Relaxed structures from a DFT study of an ordered alloy with Ca on 1 of 16 Cu sites in Cu (Fm-3m); neutral Cu15Ca cell of symmetry Im-3m, in tension along [110]

They can include metastable forms, forms that only their symmetry keeps from distorting, and reference structures, such as a clean host or a free molecule. Many lattices were held, and may come from another functional.

The crystal with its guest (Cu15Ca), relaxed in r2SCAN with the lattice free:
{"group": "Im-3m", "cell": {"a": 7.342}, "sites": [["Ca", "2a", 0, 0, 0], ["Cu", "6b", 0, 0, 0.5], ["Cu", "24h", 0, 0.2603, 0.2603]]}

The crystal with its guest (Cu15Ca), relaxed in r2SCAN with its tensile strain held at 1% and its other strains free:
{"group": "Fmmm", "cell": {"a": 7.281, "b": 10.395, "c": 10.486}, "sites": [["Ca", "4a", 0, 0, 0], ["Cu", "4b", 0, 0, 0.5], ["Cu", "8c", 0, 0.25, 0.25], ["Cu", "8h", 0, 0.2396, 0.5], ["Cu", "8i", 0, 0, 0.2598], ["Cu", "32p", 0.2396, 0.1302, 0.3694]]}

The crystal with its guest (Cu15Ca), relaxed in r2SCAN with its tensile strain held at 2.5% and its other strains free:
{"group": "Fmmm", "cell": {"a": 7.182, "b": 10.42, "c": 10.642}, "sites": [["Ca", "4a", 0, 0, 0], ["Cu", "4b", 0, 0, 0.5], ["Cu", "8c", 0, 0.25, 0.25], ["Cu", "8h", 0, 0.2396, 0.5], ["Cu", "8i", 0, 0, 0.2587], ["Cu", "32p", 0.2395, 0.1303, 0.3687]]}

The crystal with its guest (Cu15Ca), relaxed in r2SCAN with its tensile strain held at 5% and its other strains free:
{"group": "Fmmm", "cell": {"a": 7.001, "b": 10.48, "c": 10.902}, "sites": [["Ca", "4a", 0, 0, 0], ["Cu", "4b", 0, 0, 0.5], ["Cu", "8c", 0, 0.25, 0.25], ["Cu", "8h", 0, 0.2397, 0.5], ["Cu", "8i", 0, 0, 0.2565], ["Cu", "32p", 0.2392, 0.1304, 0.3676]]}

The crystal with its guest (Cu15Ca), relaxed in r2SCAN with its tensile strain held at 7.5% and its other strains free:
{"group": "Fmmm", "cell": {"a": 6.8, "b": 10.558, "c": 11.161}, "sites": [["Ca", "4a", 0, 0, 0], ["Cu", "4b", 0, 0, 0.5], ["Cu", "8c", 0, 0.25, 0.25], ["Cu", "8h", 0, 0.24, 0.5], ["Cu", "8i", 0, 0, 0.2538], ["Cu", "32p", 0.2384, 0.1304, 0.3666]]}

The crystal with its guest (Cu15Ca), relaxed in r2SCAN with its tensile strain held at 10% and its other strains free:
{"group": "Fmmm", "cell": {"a": 6.563, "b": 10.68, "c": 11.421}, "sites": [["Ca", "4a", 0, 0, 0], ["Cu", "4b", 0, 0, 0.5], ["Cu", "8c", 0, 0.25, 0.25], ["Cu", "8h", 0, 0.2408, 0.5], ["Cu", "8i", 0, 0, 0.2511], ["Cu", "32p", 0.2372, 0.1306, 0.3662]]}

The crystal with its guest (Cu15Ca), relaxed in r2SCAN with its tensile strain held at 3.75% and its other strains free:
{"group": "Fmmm", "cell": {"a": 7.095, "b": 10.446, "c": 10.772}, "sites": [["Ca", "4a", 0, 0, 0], ["Cu", "4b", 0, 0, 0.5], ["Cu", "8c", 0, 0.25, 0.25], ["Cu", "8h", 0, 0.2397, 0.5], ["Cu", "8i", 0, 0, 0.2577], ["Cu", "32p", 0.2394, 0.1303, 0.3681]]}

The crystal with its guest (Cu15Ca), relaxed in r2SCAN with its tensile strain held at 4.37% and its other strains free:
{"group": "Fmmm", "cell": {"a": 7.049, "b": 10.462, "c": 10.836}, "sites": [["Ca", "4a", 0, 0, 0], ["Cu", "4b", 0, 0, 0.5], ["Cu", "8c", 0, 0.25, 0.25], ["Cu", "8h", 0, 0.2398, 0.5], ["Cu", "8i", 0, 0, 0.2571], ["Cu", "32p", 0.2393, 0.1304, 0.3678]]}

The crystal with its guest (Cu15Ca), relaxed in r2SCAN with its tensile strain held at 6.12% and its other strains free:
{"group": "Fmmm", "cell": {"a": 6.912, "b": 10.512, "c": 11.018}, "sites": [["Ca", "4a", 0, 0, 0], ["Cu", "4b", 0, 0, 0.5], ["Cu", "8c", 0, 0.25, 0.25], ["Cu", "8h", 0, 0.2399, 0.5], ["Cu", "8i", 0, 0, 0.2552], ["Cu", "32p", 0.2388, 0.1304, 0.3671]]}

The crystal with its guest (Cu15Ca), relaxed in PBEsol with the lattice free:
{"group": "Im-3m", "cell": {"a": 7.308}, "sites": [["Ca", "2a", 0, 0, 0], ["Cu", "6b", 0, 0, 0.5], ["Cu", "24h", 0, 0.2596, 0.2596]]}

The crystal with its guest (Cu15Ca), relaxed in PBEsol with its tensile strain held at 1% and its other strains free:
{"group": "Fmmm", "cell": {"a": 7.248, "b": 10.349, "c": 10.438}, "sites": [["Ca", "4a", 0, 0, 0], ["Cu", "4b", 0, 0, 0.5], ["Cu", "8c", 0, 0.25, 0.25], ["Cu", "8h", 0, 0.2404, 0.5], ["Cu", "8i", 0, 0, 0.259], ["Cu", "32p", 0.2404, 0.1298, 0.3698]]}

The crystal with its guest (Cu15Ca), relaxed in PBEsol with its tensile strain held at 2.5% and its other strains free:
{"group": "Fmmm", "cell": {"a": 7.155, "b": 10.369, "c": 10.593}, "sites": [["Ca", "4a", 0, 0, 0], ["Cu", "4b", 0, 0, 0.5], ["Cu", "8c", 0, 0.25, 0.25], ["Cu", "8h", 0, 0.2404, 0.5], ["Cu", "8i", 0, 0, 0.2581], ["Cu", "32p", 0.2403, 0.1299, 0.3691]]}

The crystal with its guest (Cu15Ca), relaxed in PBEsol with its tensile strain held at 5% and its other strains free:
{"group": "Fmmm", "cell": {"a": 6.98, "b": 10.419, "c": 10.852}, "sites": [["Ca", "4a", 0, 0, 0], ["Cu", "4b", 0, 0, 0.5], ["Cu", "8c", 0, 0.25, 0.25], ["Cu", "8h", 0, 0.2405, 0.5], ["Cu", "8i", 0, 0, 0.2559], ["Cu", "32p", 0.2399, 0.13, 0.368]]}

The crystal with its guest (Cu15Ca), relaxed in PBEsol with its tensile strain held at 7.5% and its other strains free:
{"group": "Fmmm", "cell": {"a": 6.784, "b": 10.492, "c": 11.11}, "sites": [["Ca", "4a", 0, 0, 0], ["Cu", "4b", 0, 0, 0.5], ["Cu", "8c", 0, 0.25, 0.25], ["Cu", "8h", 0, 0.2408, 0.5], ["Cu", "8i", 0, 0, 0.2533], ["Cu", "32p", 0.239, 0.1301, 0.3672]]}

The crystal with its guest (Cu15Ca), relaxed in PBEsol with its tensile strain held at 10% and its other strains free:
{"group": "Fmmm", "cell": {"a": 6.568, "b": 10.599, "c": 11.368}, "sites": [["Ca", "4a", 0, 0, 0], ["Cu", "4b", 0, 0, 0.5], ["Cu", "8c", 0, 0.25, 0.25], ["Cu", "8h", 0, 0.2413, 0.5], ["Cu", "8i", 0, 0, 0.2508], ["Cu", "32p", 0.2379, 0.1302, 0.3666]]}

The crystal with its guest (Cu15Ca), relaxed in PBEsol with its tensile strain held at 3.75% and its other strains free:
{"group": "Fmmm", "cell": {"a": 7.07, "b": 10.392, "c": 10.722}, "sites": [["Ca", "4a", 0, 0, 0], ["Cu", "4b", 0, 0, 0.5], ["Cu", "8c", 0, 0.25, 0.25], ["Cu", "8h", 0, 0.2404, 0.5], ["Cu", "8i", 0, 0, 0.2571], ["Cu", "32p", 0.2401, 0.13, 0.3686]]}

The crystal with its guest (Cu15Ca), relaxed in PBEsol with its tensile strain held at 4.37% and its other strains free:
{"group": "Fmmm", "cell": {"a": 7.024, "b": 10.405, "c": 10.786}, "sites": [["Ca", "4a", 0, 0, 0], ["Cu", "4b", 0, 0, 0.5], ["Cu", "8c", 0, 0.25, 0.25], ["Cu", "8h", 0, 0.2405, 0.5], ["Cu", "8i", 0, 0, 0.2565], ["Cu", "32p", 0.24, 0.13, 0.3683]]}

The crystal with its guest (Cu15Ca), relaxed in PBEsol with its tensile strain held at 6.25% and its other strains free:
{"group": "Fmmm", "cell": {"a": 6.884, "b": 10.455, "c": 10.981}, "sites": [["Ca", "4a", 0, 0, 0], ["Cu", "4b", 0, 0, 0.5], ["Cu", "8c", 0, 0.25, 0.25], ["Cu", "8h", 0, 0.2407, 0.5], ["Cu", "8i", 0, 0, 0.2546], ["Cu", "32p", 0.2394, 0.1301, 0.3676]]}

The crystal with its guest (Cu15Ca), relaxed in RPBE with the lattice free:
{"group": "Im-3m", "cell": {"a": 7.554}, "sites": [["Ca", "2a", 0, 0, 0], ["Cu", "6b", 0, 0, 0.5], ["Cu", "24h", 0, 0.2606, 0.2606]]}

The crystal with its guest (Cu15Ca), relaxed in RPBE with its tensile strain held at 1% and its other strains free:
{"group": "Fmmm", "cell": {"a": 7.498, "b": 10.691, "c": 10.79}, "sites": [["Ca", "4a", 0, 0, 0], ["Cu", "4b", 0, 0, 0.5], ["Cu", "8c", 0, 0.25, 0.25], ["Cu", "8h", 0, 0.2394, 0.5], ["Cu", "8i", 0, 0, 0.2599], ["Cu", "32p", 0.2394, 0.1303, 0.3692]]}

The crystal with its guest (Cu15Ca), relaxed in RPBE with its tensile strain held at 2.5% and its other strains free:
{"group": "Fmmm", "cell": {"a": 7.403, "b": 10.71, "c": 10.95}, "sites": [["Ca", "4a", 0, 0, 0], ["Cu", "4b", 0, 0, 0.5], ["Cu", "8c", 0, 0.25, 0.25], ["Cu", "8h", 0, 0.2393, 0.5], ["Cu", "8i", 0, 0, 0.2588], ["Cu", "32p", 0.2394, 0.1303, 0.3685]]}

The crystal with its guest (Cu15Ca), relaxed in RPBE with its tensile strain held at 5% and its other strains free:
{"group": "Fmmm", "cell": {"a": 7.22, "b": 10.763, "c": 11.217}, "sites": [["Ca", "4a", 0, 0, 0], ["Cu", "4b", 0, 0, 0.5], ["Cu", "8c", 0, 0.25, 0.25], ["Cu", "8h", 0, 0.2393, 0.5], ["Cu", "8i", 0, 0, 0.2562], ["Cu", "32p", 0.239, 0.1304, 0.3673]]}

The crystal with its guest (Cu15Ca), relaxed in RPBE with its tensile strain held at 7.5% and its other strains free:
{"group": "Fmmm", "cell": {"a": 7.025, "b": 10.832, "c": 11.484}, "sites": [["Ca", "4a", 0, 0, 0], ["Cu", "4b", 0, 0, 0.5], ["Cu", "8c", 0, 0.25, 0.25], ["Cu", "8h", 0, 0.2395, 0.5], ["Cu", "8i", 0, 0, 0.2534], ["Cu", "32p", 0.2381, 0.1304, 0.3663]]}

The crystal with its guest (Cu15Ca), relaxed in RPBE with its tensile strain held at 10% and its other strains free:
{"group": "Fmmm", "cell": {"a": 6.811, "b": 10.917, "c": 11.752}, "sites": [["Ca", "4a", 0, 0, 0], ["Cu", "4b", 0, 0, 0.5], ["Cu", "8c", 0, 0.25, 0.25], ["Cu", "8h", 0, 0.2397, 0.5], ["Cu", "8i", 0, 0, 0.2503], ["Cu", "32p", 0.2369, 0.1304, 0.3656]]}

The crystal with its guest (Cu15Ca), relaxed in RPBE with its tensile strain held at 6.25% and its other strains free:
{"group": "Fmmm", "cell": {"a": 7.124, "b": 10.795, "c": 11.351}, "sites": [["Ca", "4a", 0, 0, 0], ["Cu", "4b", 0, 0, 0.5], ["Cu", "8c", 0, 0.25, 0.25], ["Cu", "8h", 0, 0.2394, 0.5], ["Cu", "8i", 0, 0, 0.2548], ["Cu", "32p", 0.2386, 0.1304, 0.3668]]}
